DFT results

Q: What does PET-OMat-S (machine-learned potential) give for TiWMoCo in Imm2?
A: The frequency of the lowest Γ-point optical mode (negative values denote imaginary frequencies) is 121.7 cm^-1.

Task: estimate the MACE-MPA-0 (machine-learned potential) result for Co2 Ir1 Sc1 in P4/mmm, No. 123.
Answer: frequency of the lowest Γ-point optical mode (negative values denote imaginary frequencies) 74.48 cm^-1